First-principles data

[r²SCAN] Fe3RuPt4 (I4/mmm) (remark: not the ground state; doubtful: the cell and its end members may not have kept one structure): ΔE_mix vs. P4/mmm FePt and P4/mmm RuPt = -10.67 meV atom⁻¹